Relaxed structures from a DFT study of Pt on Ga's site in GaAl3P4 (P-43m)

They can include metastable forms and reference structures, such as a clean host or a free molecule. Learned potentials proposed many of the starting structures, and made any amorphous part.

A periodic cell (Al18Ga5P24Pt, charge +1), relaxed in r2SCAN:
48
Lattice="-5.4726 -5.4726 5.4726 -5.4726 5.4726 5.4726 -5.4726 0 -10.9453" pbc="T T T"
P -6.828 1.354 -6.861
Al -8.166 -2.74 -5.534
Ga -5.46 -0.014 -5.477
Al -8.131 2.748 -5.471
P -9.554 -4.194 -4.223
P -6.855 -1.375 -4.123
P -9.559 1.411 -4.14
Al -10.949 -2.792 -2.8
Al -13.58 0.038 -2.796
Al -8.21 0.016 -2.762
Al -10.909 2.814 -2.798
Al -2.785 -0.037 -2.715
Al -5.455 2.728 -2.722
P -6.851 -4.102 -1.385
P -9.557 -1.405 -1.427
P -4.168 -1.368 -1.358
P -14.909 -1.275 -1.378
P -12.254 1.408 -1.427
P -6.852 1.368 -1.364
P -9.553 4.124 -1.387
Al -8.209 -2.743 -0.004
Ga -10.9 0.004 -0.047
Ga -5.513 0.004 0.04
Al -8.206 2.743 -0.001
P -9.568 -4.104 1.377
P -12.247 -1.367 1.352
P -6.859 -1.405 1.419
P -1.492 -1.261 1.371
P -9.562 1.368 1.361
P -4.164 1.408 1.421
P -6.86 4.128 1.383
Al -13.632 -0.04 2.708
Al -10.96 2.728 2.716
Al -5.469 -2.789 2.792
Al -8.204 0.017 2.757
Al -2.831 0.04 2.788
Al -5.507 2.813 2.792
P -9.564 -1.37 4.116
P -4.13 -1.381 4.126
P -6.856 1.411 4.138
P -6.876 -4.183 4.219
Al -8.255 -2.734 5.527
Ga -10.954 -0.009 5.468
Ga -5.469 0.023 5.469
Al -8.276 2.755 5.469
Pt -5.469 5.347 5.454
P -6.81 -1.378 6.811
P -9.585 1.356 6.859

A periodic cell (Al18Ga5P24Pt, charge +1, atomic moments summing to 1.2 μB), relaxed in r2SCAN:
48
Lattice="-5.4726 -5.4726 5.4726 -5.4726 5.4726 5.4726 -5.4726 0 -10.9453" pbc="T T T"
P -6.867 1.385 -6.827
Al -8.201 -2.762 -5.498
Ga -5.492 -0.005 -5.473
Al -8.205 2.779 -5.445
P -9.559 -4.181 -4.083
P -6.862 -1.386 -4.11
P -9.58 1.391 -4.116
P -4.118 1.372 -4.119
Al -13.625 0.033 -2.791
Al -8.213 0.007 -2.752
Al -2.782 -0.036 -2.788
Al -10.96 -2.759 -2.731
Al -5.465 2.728 -2.732
Al -10.914 2.775 -2.744
P -9.563 -1.383 -1.391
P -4.13 -1.36 -1.382
P -15.025 -1.284 -1.391
P -12.29 1.381 -1.396
P -6.848 1.363 -1.375
P -9.571 4.112 -1.354
Al -8.209 -2.743 -0.003
Ga -10.919 0.002 -0.015
Ga -5.491 -0.001 0.008
Al -8.207 2.726 -0.003
P -6.842 4.116 1.345
P -12.284 -1.357 1.373
P -6.85 -1.385 1.384
P -1.395 -1.282 1.386
P -9.565 1.365 1.371
P -4.128 1.381 1.39
Al -5.455 -2.761 2.726
Al -8.2 0.005 2.745
Al -10.951 2.728 2.725
Al -5.502 2.776 2.734
Al -13.631 -0.036 2.78
Al -2.79 0.035 2.785
P -6.862 -4.182 4.083
P -9.552 -1.386 4.102
P -4.12 -1.396 4.116
P -12.299 1.374 4.113
P -6.835 1.391 4.109
Al -8.208 2.779 5.438
Pt -5.472 -5.468 5.472
Al -8.215 -2.761 5.492
Ga -10.92 -0.002 5.461
Ga -5.471 0.008 5.469
P -6.822 -1.393 6.823
P -9.548 1.386 6.823

A periodic cell (Al18Ga5P24Pt, charge +3), relaxed in r2SCAN:
48
Lattice="-5.4726 -5.4726 5.4726 -5.4726 5.4726 5.4726 -5.4726 0 -10.9453" pbc="T T T"
P -6.857 1.372 -6.829
Al -8.176 -2.71 -5.543
Ga -5.478 -0.018 -5.461
Al -8.2 2.721 -5.407
P -9.612 -4.147 -4.143
P -6.861 -1.388 -4.108
P -9.581 1.346 -4.11
P -4.107 1.365 -4.104
Al -2.786 -0.071 -2.776
Al -11.011 -2.715 -2.711
Al -8.207 -0.018 -2.737
Al -10.88 2.721 -2.732
Al -5.478 2.709 -2.731
P -6.86 -4.109 -1.394
P -9.566 -1.398 -1.387
P -4.145 -1.374 -1.378
P -12.308 1.371 -1.39
P -6.855 1.357 -1.374
P -9.584 4.104 -1.364
Al -8.216 -2.766 -0.01
Ga -10.926 -0.015 -0.019
Ga -5.508 -0.011 -0.002
Pt -0.016 0.003 0.001
Al -8.219 2.713 -0.01
P -1.368 -1.344 1.333
P -6.854 4.108 1.343
P -12.291 -1.374 1.358
P -6.865 -1.396 1.368
P -9.579 1.357 1.358
P -4.131 1.375 1.379
Al -5.429 -2.716 2.692
Al -8.227 -0.021 2.717
Al -10.96 2.709 2.711
Al -5.565 2.722 2.713
Al -13.652 -0.075 2.754
Al -2.773 0.057 2.761
P -6.826 -4.15 4.125
P -9.573 -1.393 4.086
P -4.11 -1.375 4.089
P -6.858 1.344 4.096
Ga -10.956 -0.022 5.433
Al -8.241 2.717 5.391
Al -8.255 -2.714 5.525
Ga -5.481 0.002 5.464
P -6.856 -1.369 6.841
P -9.589 1.366 6.816
Al -8.191 0.062 8.166
P -9.617 -1.328 9.606

A periodic cell (Al18Ga5P24Pt, charge -1), relaxed in r2SCAN:
48
Lattice="-5.4726 -5.4726 5.4726 -5.4726 5.4726 5.4726 -5.4726 0 -10.9453" pbc="T T T"
P -6.915 1.378 -6.839
Al -8.249 -2.843 -5.462
Ga -5.536 -0.008 -5.504
Al -8.241 2.828 -5.5
P -4.157 1.366 -4.161
P -9.54 -4.259 -4.053
P -6.89 -1.399 -4.127
P -9.603 1.421 -4.13
Al -10.937 -2.837 -2.766
Al -13.6 -0.026 -2.811
Al -8.245 0.01 -2.777
Al -2.809 -0.013 -2.823
Al -10.979 2.818 -2.766
Al -5.501 -2.746 -2.746
Al -5.468 2.727 -2.744
P -9.59 -1.39 -1.408
P -4.137 -1.366 -1.402
P -12.291 1.367 -1.406
P -6.862 1.353 -1.39
P -9.581 4.1 -1.353
Al -8.22 -2.734 -0.011
Ga -10.942 -0.01 -0.017
Ga -5.494 -0.011 0.002
Al -8.219 2.717 -0.009
P -6.857 4.101 1.334
P -12.303 -1.364 1.385
P -6.853 -1.392 1.389
P -1.432 -1.228 1.413
P -9.577 1.356 1.375
P -4.149 1.367 1.391
Al -5.501 -2.837 2.746
Al -5.462 2.819 2.748
Al -13.632 -0.011 2.803
Al -8.194 0.011 2.759
Al -2.836 -0.024 2.794
P -6.906 -4.256 4.034
P -9.547 -1.401 4.107
P -4.157 -1.445 4.135
P -12.28 1.363 4.144
P -6.835 1.419 4.115
Al -8.191 -2.841 5.446
Ga -10.898 -0.008 5.485
Ga -5.48 -0.009 5.463
Al -8.196 2.828 5.482
Pt -5.485 5.463 5.46
P -6.805 -1.441 6.791
P -9.521 1.377 6.823
P -9.531 -1.231 9.512

A periodic cell (Al18Ga5P24Pt, charge -1, atomic moments summing to 1.2 μB), relaxed in r2SCAN:
48
Lattice="-5.4726 -5.4726 5.4726 -5.4726 5.4726 5.4726 -5.4726 0 -10.9453" pbc="T T T"
P -6.834 1.365 -6.85
Al -8.222 -2.759 -5.474
Ga -5.468 -0.002 -5.485
Al -8.195 2.761 -5.508
P -9.601 -4.148 -4.159
P -6.848 -1.368 -4.115
P -9.575 1.403 -4.121
Al -10.931 -2.77 -2.776
Al -13.636 -0.001 -2.771
Al -8.214 0.02 -2.757
Al -10.965 2.779 -2.762
Al -5.477 -2.729 -2.741
Al -2.726 0.02 -2.712
P -6.844 -4.099 -1.373
P -9.568 -1.373 -1.393
P -4.11 -1.367 -1.372
P -14.962 -1.337 -1.428
P -12.299 1.379 -1.382
P -6.841 1.372 -1.368
P -9.564 4.112 -1.382
Al -8.208 -2.727 -0.002
Ga -10.941 -0.003 -0.017
Ga -5.473 -0.005 0.01
Al -8.207 2.748 -0.002
P -9.573 -4.099 1.369
P -12.305 -1.365 1.366
P -6.846 -1.373 1.387
P -1.445 -1.326 1.416
P -9.574 1.372 1.363
P -4.118 1.377 1.375
P -6.85 4.115 1.376
Al -10.94 -2.728 2.735
Al -13.69 0.019 2.706
Al -5.485 -2.77 2.771
Al -8.201 0.02 2.751
Al -2.778 -0.001 2.764
Al -5.451 2.777 2.754
P -9.567 -1.368 4.109
P -4.122 -1.376 4.119
P -6.84 1.403 4.116
P -6.822 -4.144 4.154
Al -8.196 -2.756 5.47
Ga -10.945 0 5.478
Ga -5.47 0.005 5.468
Al -8.216 2.764 5.505
Pt -5.468 5.333 5.46
P -6.818 -1.373 6.819
P -9.58 1.367 6.846

A periodic cell (Al18Ga5P24Pt, charge -3), relaxed in r2SCAN:
48
Lattice="-5.4726 -5.4726 5.4726 -5.4726 5.4726 5.4726 -5.4726 0 -10.9453" pbc="T T T"
P -6.851 1.35 -6.868
Ga -5.484 -0.001 -5.506
Al -8.252 2.743 -5.549
Al -8.265 -2.775 -5.435
P -9.607 -4.116 -4.115
P -6.842 -1.368 -4.115
P -9.59 1.373 -4.11
P -4.117 1.36 -4.122
Al -10.921 -2.77 -2.776
Al -8.231 -0.001 -2.757
Al -11.026 2.734 -2.761
Al -5.481 -2.731 -2.731
Al -2.7 0.045 -2.714
P -6.852 -4.111 -1.365
P -9.597 -1.359 -1.364
P -4.087 -1.381 -1.381
P -12.347 1.344 -1.355
P -6.853 1.367 -1.384
P -9.589 4.084 -1.392
Al -8.22 -2.726 -0.006
Ga -10.983 -0.009 0.005
Ga -5.457 -0.006 -0.022
Al -8.221 2.744 -0.009
P -6.841 -1.357 1.346
P -4.091 1.346 1.338
P -12.353 -1.381 1.364
P -9.587 1.366 1.367
P -6.85 4.084 1.373
Al -10.96 -2.73 2.714
Al -2.713 -0.071 2.689
Al -13.738 0.046 2.697
Al -8.208 -0.001 2.741
Al -5.416 2.733 2.744
Al -5.516 -2.769 2.757
P -6.832 -4.113 4.094
P -9.598 -1.369 4.097
P -4.113 -1.381 4.094
P -6.846 1.37 4.097
P -4.13 4.093 4.096
Al -8.172 -2.773 5.417
Ga -10.956 0 5.488
Ga -5.479 -0.029 5.465
Al -8.185 2.743 5.53
Pt -5.482 5.457 5.459
P -6.849 -1.379 6.832
P -9.587 1.352 6.849
P -6.831 4.097 6.825
Al -8.252 -0.069 8.236

A periodic cell (Al18Ga5P24Pt, charge -2, atomic moments summing to 0.6 μB), relaxed in r2SCAN:
48
Lattice="-5.4726 -5.4726 5.4726 -5.4726 5.4726 5.4726 -5.4726 0 -10.9453" pbc="T T T"
P -6.879 1.368 -6.853
Ga -5.505 0 -5.508
Al -8.239 2.791 -5.521
Al -8.249 -2.802 -5.447
P -9.562 -4.17 -4.077
P -6.86 -1.375 -4.12
P -9.59 1.4 -4.12
P -4.134 1.368 -4.143
Al -10.924 -2.796 -2.769
Al -13.655 -0.042 -2.76
Al -8.23 0.013 -2.765
Al -2.751 0.027 -2.767
Al -10.996 2.781 -2.763
Al -5.485 -2.73 -2.736
P -9.584 -1.37 -1.387
P -4.104 -1.367 -1.39
P -12.31 1.36 -1.378
P -6.849 1.367 -1.384
P -9.578 4.099 -1.375
Al -8.214 -2.725 -0.006
Ga -10.952 -0.006 -0.007
Ga -5.472 -0.008 -0.008
Al -8.214 2.739 -0.009
P -12.321 -1.363 1.376
P -6.843 -1.37 1.373
P -1.396 -1.306 1.388
P -9.578 1.37 1.371
P -4.116 1.359 1.363
P -6.851 4.099 1.358
Al -10.944 -2.731 2.722
Al -2.771 -0.044 2.742
Al -5.433 2.78 2.745
Al -5.501 -2.798 2.754
Al -13.677 0.028 2.752
Al -8.198 0.013 2.75
P -6.864 -4.174 4.064
P -9.567 -1.378 4.104
P -4.13 -1.406 4.117
P -12.295 1.369 4.13
P -6.835 1.399 4.106
Al -8.177 -2.802 5.432
Ga -10.924 -0.002 5.489
Ga -5.476 -0.014 5.465
Al -8.187 2.788 5.506
Pt -5.474 5.461 5.464
P -6.823 -1.404 6.812
P -9.55 1.367 6.836
P -9.556 -1.31 9.536

A periodic cell (Al18Ga5P24Pt, atomic moments summing to 0.6 μB), relaxed in r2SCAN:
48
Lattice="-5.4726 -5.4726 5.4726 -5.4726 5.4726 5.4726 -5.4726 0 -10.9453" pbc="T T T"
P -6.867 1.381 -6.827
Al -8.223 -2.796 -5.488
Ga -5.494 -0.006 -5.475
Al -8.196 2.809 -5.483
P -9.587 -4.22 -4.13
P -6.877 -1.387 -4.119
P -9.583 1.431 -4.127
P -4.115 1.373 -4.114
Al -10.945 -2.798 -2.765
Al -13.58 0.02 -2.831
Al -8.226 0.022 -2.767
Al -2.767 -0.014 -2.759
Al -10.947 2.814 -2.752
Al -5.485 -2.737 -2.749
P -14.944 -1.25 -1.458
P -6.83 -4.098 -1.363
P -9.567 -1.389 -1.409
P -4.136 -1.357 -1.382
P -12.282 1.383 -1.405
P -6.851 1.365 -1.374
P -9.564 4.119 -1.359
Al -8.209 -2.734 -0.002
Ga -10.919 0.003 -0.026
Ga -5.493 -0.001 0.018
Al -8.207 2.735 -0.002
P -12.279 -1.353 1.375
P -6.848 -1.39 1.403
P -1.467 -1.241 1.447
P -9.564 1.367 1.371
P -4.136 1.382 1.398
P -6.849 4.123 1.351
Al -10.933 -2.737 2.743
Al -5.47 2.813 2.743
Al -5.47 -2.798 2.761
Al -13.649 -0.013 2.754
Al -8.19 0.022 2.761
Al -2.833 0.023 2.823
P -6.834 -4.22 4.127
P -9.539 -1.388 4.111
P -4.145 -1.403 4.141
P -6.832 1.431 4.121
Al -8.194 -2.794 5.482
Ga -10.918 -0.002 5.465
Ga -5.47 0.022 5.468
Al -8.216 2.81 5.478
Pt -5.468 5.314 5.465
P -6.795 -1.402 6.797
P -9.547 1.382 6.825

A periodic cell (Al18Ga5P24Pt, atomic moments summing to 1.8 μB), relaxed in r2SCAN:
48
Lattice="-5.4726 -5.4726 5.4726 -5.4726 5.4726 5.4726 -5.4726 0 -10.9453" pbc="T T T"
P -6.84 1.373 -6.843
Al -8.206 -2.731 -5.482
Ga -5.47 -0.002 -5.477
Al -8.211 2.74 -5.469
P -9.578 -4.103 -4.108
P -6.841 -1.367 -4.104
P -9.574 1.368 -4.106
Al -10.951 -2.732 -2.74
Al -8.206 0.004 -2.739
Al -2.735 -0.001 -2.74
Al -10.937 2.738 -2.739
P -6.84 -4.1 -1.371
P -9.57 -1.369 -1.374
P -4.103 -1.369 -1.374
P -12.315 1.372 -1.372
P -6.839 1.37 -1.369
P -9.572 4.107 -1.374
Al -8.207 -2.736 -0.004
Ga -10.945 -0.003 -0.005
Ga -5.469 -0.001 -0.003
Pt 0 0 -0.001
Al -8.208 2.739 -0.004
P -9.574 -4.1 1.365
P -12.311 -1.369 1.368
P -6.843 -1.368 1.366
P -1.369 -1.368 1.369
P -9.575 1.37 1.363
P -4.101 1.373 1.367
P -6.843 4.106 1.366
Al -10.944 -2.737 2.734
Al -5.464 -2.731 2.733
Al -13.678 -0.001 2.732
Al -8.208 0.003 2.732
Al -2.734 0.008 2.735
Al -10.944 2.736 2.731
Al -5.48 2.738 2.734
P -6.837 -4.103 4.102
P -9.572 -1.368 4.096
P -4.099 -1.368 4.099
P -6.841 1.368 4.101
Al -8.207 -2.731 5.475
Ga -10.943 -0.004 5.468
Ga -5.471 -0.002 5.469
Al -8.204 2.739 5.464
P -6.843 -1.365 6.842
P -9.577 1.374 6.837
Al -8.209 0.01 8.204
P -9.576 -1.365 9.573

A periodic cell (Al18Ga5P24Pt, charge +2, atomic moments summing to 0.6 μB), relaxed in r2SCAN:
48
Lattice="-5.4726 -5.4726 5.4726 -5.4726 5.4726 5.4726 -5.4726 0 -10.9453" pbc="T T T"
P -6.835 1.368 -6.842
Al -8.166 -2.719 -5.539
Ga -5.464 -0.014 -5.467
Al -8.159 2.737 -5.435
P -9.576 -4.158 -4.175
P -12.297 -1.37 -4.116
P -6.853 -1.379 -4.114
P -9.564 1.382 -4.122
Al -13.618 0.053 -2.787
Al -10.886 2.77 -2.761
Al -10.971 -2.746 -2.748
Al -2.779 -0.051 -2.742
Al -8.2 0.004 -2.748
Al -5.46 2.724 -2.726
P -6.851 -4.103 -1.385
P -9.553 -1.393 -1.403
P -4.15 -1.366 -1.365
P -14.988 -1.301 -1.36
P -12.277 1.392 -1.407
P -6.846 1.369 -1.368
P -9.561 4.118 -1.373
Al -8.208 -2.75 -0.004
Ga -10.905 0.004 -0.03
Ga -5.506 0.003 0.022
Al -8.206 2.731 -0.004
P -9.567 -4.104 1.375
P -12.262 -1.364 1.356
P -6.859 -1.393 1.395
P -1.426 -1.297 1.36
P -9.566 1.37 1.363
P -4.141 1.393 1.402
P -6.853 4.121 1.366
Al -5.446 -2.746 2.74
Al -13.635 -0.054 2.734
Al -8.213 0.003 2.741
Al -10.955 2.724 2.719
Al -2.796 0.054 2.78
Al -5.53 2.769 2.754
P -9.565 -1.376 4.106
P -4.118 -1.374 4.109
P -6.851 1.382 4.117
P -6.85 -4.153 4.174
Al -8.25 2.741 5.43
Al -8.252 -2.716 5.532
Ga -10.95 -0.011 5.457
Ga -5.47 0.019 5.469
Pt -5.473 5.427 5.467
P -9.579 1.369 6.839

A periodic cell (Al36Ga11P48Pt, charge +1), relaxed in r2SCAN:
96
Lattice="5.4726 10.9453 5.4726 5.4726 5.4726 -10.9453 -5.4726 10.9453 -5.4726" pbc="T T T"
Al 0.038 13.728 -13.686
P 1.396 15.035 -12.274
P 4.131 17.805 -12.283
P 4.094 23.277 -12.315
Pt 5.451 5.649 -10.963
Ga -0.007 10.977 -10.947
Al 2.753 13.655 -10.917
Ga 0.015 16.405 -10.921
Ga 5.468 16.41 -10.945
Al 2.739 19.153 -10.931
Ga 5.468 21.907 -10.945
P 4.119 9.527 -9.59
P 1.383 12.295 -9.554
P -1.358 15.031 -9.564
P 4.103 15.046 -9.567
P 1.374 17.787 -9.564
P 6.794 17.821 -9.619
P 4.093 20.547 -9.578
Al 8.107 16.409 -8.303
Al 2.743 5.529 -8.218
Al -0.011 8.234 -8.209
Al 5.483 8.16 -8.213
Al 2.754 10.903 -8.209
Al 8.205 10.944 -8.208
Al -2.749 11.002 -8.203
Al 0.018 13.678 -8.193
Al 5.462 13.665 -8.214
Al 2.736 16.415 -8.201
Al 0.003 19.151 -8.204
Al 5.45 19.168 -8.214
Al 2.732 21.917 -8.218
P 6.85 9.557 -6.852
P 6.81 15.064 -6.861
P 1.364 20.543 -6.852
P 4.099 23.299 -6.863
P 4.12 6.833 -6.819
P 1.38 9.56 -6.83
P -1.35 12.306 -6.829
P 4.098 12.305 -6.847
P 1.372 15.057 -6.824
P 4.084 17.808 -6.839
P 6.834 20.522 -6.845
Al 2.736 2.759 -5.48
Ga -0.004 5.5 -5.483
Al 2.753 8.205 -5.453
Ga 0.022 10.934 -5.457
Ga 5.48 10.949 -5.483
Al -2.738 13.634 -5.465
Al 2.737 13.677 -5.469
Al 8.218 13.741 -5.51
Ga -0.02 16.421 -5.464
Ga 5.451 16.43 -5.482
Al 8.196 19.136 -5.489
Al 2.71 19.172 -5.474
Al -2.742 8.254 -5.436
P 9.655 15.141 -4.162
P 1.389 6.82 -4.094
P -1.33 9.563 -4.08
P 4.12 9.583 -4.096
P 1.377 12.316 -4.095
P 6.86 12.355 -4.123
P -1.386 15.031 -4.092
P 4.088 15.072 -4.109
P 1.34 17.826 -4.081
P 6.823 17.8 -4.113
P 4.072 20.541 -4.098
P -4.027 12.157 -4.032
Al 5.464 13.701 -2.756
Al 2.736 5.431 -2.722
Al -2.737 5.478 -2.736
Al 0.027 8.182 -2.722
Al 2.742 10.942 -2.733
Al 0.007 13.681 -2.731
Al 2.72 16.444 -2.738
Al -0.049 19.214 -2.718
Al -2.642 10.898 -2.645
P 1.358 4.055 -1.355
P -1.361 6.829 -1.362
P 4.094 6.833 -1.376
P 1.372 9.574 -1.367
P 4.1 12.334 -1.383
P 1.361 15.074 -1.377
P 6.848 15.065 -1.399
P 4.078 17.826 -1.374
P 1.307 20.614 -1.284
Ga 0.005 5.451 0.003
Al 2.729 8.194 -0.01
Ga 5.459 10.955 -0.019
Al 2.724 13.695 -0.02
P 4.078 9.593 1.342
P 6.83 12.325 1.348
P 1.367 6.833 1.367
P 4.1 15.048 1.361
P 1.37 17.8 1.371
Al 5.458 13.664 2.722
P 4.01 12.225 4.009

A periodic cell (Al36Ga11P48Pt, charge -1, atomic moments summing to 1.2 μB), relaxed in r2SCAN with forces of up to 0.11 eV/Å left:
96
Lattice="5.4726 10.9453 5.4726 5.4726 5.4726 -10.9453 -5.4726 10.9453 -5.4726" pbc="T T T"
P 1.361 15.055 -12.331
P 4.104 23.289 -12.31
Al 2.73 13.69 -10.962
Ga -0.005 16.421 -10.956
Al 2.734 19.159 -10.955
Ga 5.471 21.91 -10.945
P 4.1 9.572 -9.582
P 1.375 12.317 -9.588
P -1.366 15.049 -9.578
P 4.099 15.049 -9.584
P 1.369 17.791 -9.579
P 6.846 17.784 -9.567
P 4.103 20.524 -9.582
Al 5.481 8.169 -8.249
Al -2.695 10.932 -8.236
Al 2.736 10.937 -8.219
Al 0.008 13.681 -8.214
Al 5.472 13.685 -8.21
Al 2.739 16.419 -8.214
Al 8.228 16.431 -8.173
Al 5.479 19.161 -8.212
Al 2.736 21.891 -8.209
Al 8.196 21.897 -8.218
Al 5.433 24.673 -8.248
P 6.833 9.57 -6.859
P -1.36 12.323 -6.853
P 4.102 17.793 -6.851
P 4.099 23.273 -6.853
P 4.091 6.845 -6.849
P 1.368 9.577 -6.843
P 4.097 12.314 -6.849
P 6.834 15.049 -6.842
P 1.372 15.053 -6.846
P 9.588 17.746 -6.77
P 1.366 20.521 -6.843
P 6.847 20.527 -6.849
Al 2.733 8.202 -5.474
Ga -0.002 10.949 -5.475
Ga 5.471 10.941 -5.476
Al -2.752 13.649 -5.462
Al 2.737 13.682 -5.474
Ga 0.004 16.42 -5.468
Ga 5.472 16.421 -5.472
Al 8.211 19.135 -5.483
Al 2.742 19.157 -5.473
Ga 5.482 21.897 -5.501
Al 8.211 13.711 -5.447
P -4.138 12.267 -4.159
P 1.366 6.838 -4.097
P -1.364 9.578 -4.106
P 4.096 9.576 -4.105
P 1.37 12.321 -4.101
P 6.835 12.311 -4.103
P -1.375 15.05 -4.108
P 4.102 15.047 -4.102
P 9.507 15.113 -4.082
P 1.375 17.79 -4.101
P 6.828 17.795 -4.098
P 4.136 20.524 -4.138
Al -2.756 10.96 -2.77
Al 2.732 5.463 -2.732
Al 0 8.214 -2.736
Al 5.47 8.208 -2.737
Al 2.733 10.945 -2.733
Al -0.006 13.687 -2.735
Al 5.471 13.679 -2.728
Al -2.726 16.427 -2.726
Al 2.737 16.416 -2.731
Al 8.164 16.412 -2.714
Al 0.039 19.188 -2.709
Al 5.465 19.153 -2.738
P 1.37 4.095 -1.367
P -1.373 6.844 -1.377
P 4.099 6.843 -1.369
P 1.371 9.576 -1.363
P -1.377 12.315 -1.378
P 4.095 12.316 -1.366
P 1.366 15.05 -1.362
P 4.114 17.771 -1.364
P 1.464 20.538 -1.41
P 6.818 15.04 -1.336
Ga -0.001 5.468 -0.002
Al 2.745 8.217 0.014
Ga 5.474 10.948 0.011
Ga -0.001 10.953 0
Al 2.734 13.684 0.014
Al 8.202 13.675 0.007
Ga 5.459 16.399 0.023
Al 2.745 19.166 -0.023
Pt 0.017 21.764 -0.025
P 1.372 6.844 1.372
P 4.11 9.581 1.385
P 6.847 12.312 1.381
P 4.1 15.033 1.399
P 1.365 17.814 1.364
Al 5.457 13.633 2.785

A periodic cell (Al36Ga11P48Pt, charge -3), relaxed in r2SCAN:
96
Lattice="5.4726 10.9453 5.4726 5.4726 5.4726 -10.9453 -5.4726 10.9453 -5.4726" pbc="T T T"
P 1.361 15.046 -12.335
Al 2.723 13.686 -10.962
Ga -0.007 16.407 -10.963
Al 2.74 19.159 -10.958
P 4.109 9.556 -9.583
P 1.371 12.308 -9.581
P -1.376 15.039 -9.575
P 4.105 15.043 -9.583
P 1.373 17.783 -9.584
P 4.101 20.524 -9.574
Al 5.523 8.167 -8.246
Al 2.747 10.925 -8.226
Al -0.016 13.654 -8.207
Al 5.49 13.689 -8.201
Al 2.739 16.409 -8.213
Al 0.001 19.142 -8.207
Al 5.489 19.155 -8.215
Al 2.732 21.89 -8.198
Al 5.415 24.656 -8.247
P 4.103 6.834 -6.864
P 1.37 9.566 -6.851
P 1.368 15.03 -6.854
P 4.114 17.779 -6.854
P 6.833 9.584 -6.836
P -1.391 12.306 -6.842
P 4.105 12.31 -6.849
P 6.863 15.043 -6.838
P 1.37 20.504 -6.836
P 6.841 20.525 -6.84
P 4.099 23.253 -6.832
Al 2.738 8.182 -5.489
Ga -0.017 10.934 -5.479
Ga 5.476 10.941 -5.459
Al 2.739 13.67 -5.472
Ga 0.014 16.412 -5.47
Ga 5.497 16.408 -5.472
Al 2.755 19.141 -5.465
Al 8.25 19.112 -5.528
Ga 5.465 21.874 -5.483
Al -2.774 13.639 -5.422
Al 8.248 13.71 -5.417
P 1.365 6.835 -4.102
P -1.391 9.575 -4.112
P 4.093 9.558 -4.107
P -4.121 12.298 -4.12
P 1.362 12.31 -4.101
P 6.832 12.306 -4.098
P 4.111 15.032 -4.104
P -1.364 15.057 -4.113
P 9.586 15.058 -4.116
P 1.376 17.778 -4.114
P 6.871 17.775 -4.11
P 4.123 20.51 -4.107
Al -0.016 8.214 -2.752
Al -2.784 10.987 -2.783
Al 8.242 16.352 -2.769
Al 5.484 19.124 -2.757
Al 2.72 5.452 -2.726
Al 2.733 10.936 -2.735
Al -0.013 13.686 -2.734
Al 5.481 13.669 -2.718
Al -2.718 16.418 -2.718
Al 2.748 16.417 -2.741
Al 0.057 19.183 -2.7
Al 2.704 21.825 -2.706
P 1.365 4.084 -1.364
P -1.38 6.839 -1.381
P 4.097 6.837 -1.368
P 1.363 9.571 -1.369
P -1.377 12.306 -1.378
P 4.092 12.306 -1.36
P 6.839 15.038 -1.35
P 1.372 15.051 -1.374
P -1.366 17.806 -1.368
P 4.112 17.782 -1.373
P 1.358 20.532 -1.361
Al 2.696 19.184 -0.057
Ga -0.003 5.46 -0.003
Al 2.745 8.217 0.016
Ga 5.476 10.936 0.023
Ga -0.001 10.969 -0.002
Al 2.73 13.682 0.014
Al 8.189 13.653 0.01
Ga 0 16.434 0
Ga 5.461 16.403 -0.008
Pt 0.001 21.884 0.001
P 1.375 6.836 1.374
P 4.11 9.57 1.388
P 1.375 12.299 1.375
P 6.837 12.304 1.397
P 4.104 15.052 1.366
P 1.364 17.806 1.365
Al 2.717 16.413 2.717
Al 2.785 10.985 2.783
Al 5.419 13.641 2.775
P 4.124 12.295 4.12
